According to HSE06 hybrid DFT, monoclinic Cd₅S₂SeTe₂ [No. 12] has a computed E_g of 0.0 eV.
According to HSE06 hybrid DFT, tetragonal Ti₃NbN₄ [No. 139] has a volume per atom of 10 Å3/atom.
According to r2SCAN meta-GGA, rhombohedral BaSrHf₂O₆ [No. 146] ([0001]–[112̄0] shear strain: +2.25%) (remark: without LO-TO splitting) has a maximum zone-center phonon frequency (no LO-TO splitting) of 674 cm⁻¹.
According to r2SCAN meta-GGA, tetragonal Cu₂HgSnS₄ [No. 121] (remark: without LO-TO splitting) has a maximum zone-center phonon frequency (no LO-TO splitting) of 343 cm⁻¹.
At the HSE06 hybrid DFT level, BaCa2S3 [Immm] shows a density ρ of 3.146 g cm⁻³, a ⟨d_NN⟩ of 2.831 Å, a lattice parameter a of 4.189 Å, a lattice constant b of 5.533 Å, a c of 14.28 Å and a ⟨d_NN⟩ (Ca site, 5-fold coordination) of 2.757 Å.
At the GGA-PBEsol level, orthorhombic IrPt₂Cu [No. 47] shows a density ρ of 19.18 g cm⁻³, a ⟨d_NN⟩ of 2.676 Å, a lattice parameter a of 2.716 Å, a lattice constant b of 3.832 Å, a c of 5.371 Å and a ⟨d_NN⟩ (Ir site, 12-fold coordination) of 2.707 Å.
According to GGA-PBEsol, In4GaAsSb4 [Imm2] (at 6 GPa) (remark: without LO-TO splitting) has a maximum zone-center phonon frequency (no LO-TO splitting) of 234 cm⁻¹.
At the HSE06 hybrid DFT level, tetragonal RuPt [No. 123] shows a frequency of the lowest Γ-point optical mode (negative values denote imaginary frequencies) of 163.1 cm⁻¹.